DFT results

Within r2SCAN meta-GGA, As4BaCsFe4 [Cmmm, No. 65] is found to have a bulk modulus B0 of 49 GPa.
Within DFT (PBEsol), Ga8InPd16Zr7 [Fm-3m, No. 225] is found to have a mass density of 9.70 g/cm3, a decomposition energy ΔEd (compound minus competing phases) of 68 meV per atom and a density of states at the Fermi level of 0.62 per eV per atom.